| compound | space group | system | experimental value | functional | remark | result |
|---|---|---|---|---|---|---|
| BiTe | Fm-3m | - | - | OFR2 | doubtful | density of states N(E) averaged over approximately EF ± 0.2 eV 0.812 states/eV per atom |
| Au8 Nb1 W1 | P4/m, tetragonal | - | - | optB88-vdW | - | density of states N(E) averaged over approximately EF ± 0.2 eV 1.013 states/eV per atom |
| Ir1 Mg1 Sc2 | P4/mmm, tetragonal | biaxially strained by +0.5% in the (110) plane | - | MS2 | - | density of states N(E) averaged over approximately EF ± 0.2 eV 0.562 states/eV per atom; average Fermi velocity 4.185 10⁵ m/s |
| B2 PdAl | - | ε = +1% along [111], all other strain components zero | - | HSE06 | - | density of states N(E) averaged over approximately EF ± 0.2 eV 0.260 states/eV per atom; average Fermi velocity 12.71 10⁵ m/s; strain energy Es 1.202 meV atom⁻¹; uniaxial stress (tension positive) 2.462 GPa |
| ordered MnAl1.5Ga1.5 | C222, orthorhombic | biaxially strained by +2.4% in the (001) plane | - | HSE06 | - | density of states N(E) averaged over approximately EF ± 0.2 eV 0.353 states/eV per atom; DOS spin polarization near EF -14.19 %; maximum local spin moment 4.162 μB |
| Al4 Fe2 Ir1 Rh1 | P4/mmm, tetragonal | - | - | r2SCAN | - | density of states N(E) averaged over approximately EF ± 0.2 eV 0.555 states/eV per atom |
| Ba2DyBiO6 | Fm-3m | at 4 GPa | - | PBEsol | doubtful: the average over energy may be far from the value at the Fermi level itself, and can even change the other way | density of states N(E) averaged over approximately EF ± 0.2 eV 0.350 states/eV per atom |
| Fe3 Pt1 | P4/mmm, tetragonal | - | Fe3 Pt1 (ordered fcc, Pm-3m): ordered moment = 2.7 μB (for Fe) | MVS | - | density of states N(E) averaged over approximately EF ± 0.2 eV 0.595 states/eV per atom; average Fermi velocity 3.848 10⁵ m/s; DOS spin polarization near EF -56.81 %; maximum local spin moment 3.099 μB |